First-principles data

Within HSE, barium strontium lutetium oxide (BaSr₂Lu₄O₉) (R3) (remark: doubtful: it includes the strain energy of another functional's geometry) is found to have an energy of mixing from Ba3Lu4O9 and Sr3Lu4O9 in the R3 structure of -10.68 meV/atom.